{"compound": "a-InGaZnO4 at a low density of 5.24 g/cm³", "system": "Ga atom (bonded to 4 O; 3.71 Å from the defect) at an O vacancy holding one H (charge +1; as H on metal; the missing O was bonded to 1 In and 2 Zn; nearest metals Zn at 1.8 Å, In at 2.2 Å, Zn at 2.9 Å, Ga at 3.1 Å and Ga at 3.2 Å)", "method": "r²SCAN", "remark": "not checked against measurements; a learned potential made the glass; without the cell's charged background, about 0.2 eV higher per unit of positive charge; with the core hole its sign may differ", "initial-state Ga 1s core-level shift (CLS) from the mean Ga binding energy in the defect-free film [eV]": 0.51, "Ga 1s binding energy shift in the initial-state approximation, relative to the same atom without the defect [eV]": 0.09}